Computed values

When Sc2FeGaC (space group P4/mmm) is calculated with DFT-PBEsol (remark: without LO-TO splitting), the top zone-centre optical mode is 804 cm⁻¹.